First-principles data

[PBE+D3(BJ)] LiGaSSe (P-6m2), on the lattice of InGaSSe: mean distance to the nearest neighbour = 2.427 Å, mean distance from the Li site to its 4 nearest neighbours = 2.712 Å